compound, space group, case, method, result
BaPbSnTeSe2, Pmn21, -, r2SCAN+rVV10, energy of formation -1.09 eV/atom
(001) Cd4S4HCl surface, P21/m, -, r2SCAN+rVV10, semilocal ionisation energy 6.26 eV; semilocal electron affinity 4.31 eV
ordered BeHf0.5Zr0.5Te, Amm2, -, r2SCAN+rVV10, shear modulus 40 GPa; Young's modulus 95 GPa
Si15C12N4, I-43m, -, r²SCAN, density 3.21 g/cm³; energy above competing phases 47 meV/atom; cohesive energy 6.30 eV/atom
TiHf6ScN10, Cm, He_i, r²SCAN, binding energy of one added He atom -2.57 eV; volume that one added He atom takes up 6.2 Å³; change of the cell's net moment with one He atom added 0.00 μB
Cr4UC4, I4/m, -, r²SCAN, volume 10.9 Å³/atom
W6TaFeSe16, Amm2, -, r2SCAN+rVV10, shear modulus 33 GPa; Young's modulus 80 GPa
PbPd3Mn2, Pmmm, -, r²SCAN, density 10.50 g/cm³; cohesive energy 3.97 eV/atom; states at Fermi level 0.276 per eV per atom
HgPd2Zr6, I4/mmm, -, r²SCAN, shear modulus 46 GPa; Young's modulus 124 GPa
ReMo5SbTe7, P1, -, r²SCAN, bulk modulus 39 GPa
Al2GeO5, C2/c, -, HSE, energy of formation -2.59 eV/atom
SrCaGaTaO6, Pc, -, r²SCAN, energy of formation -3.04 eV/atom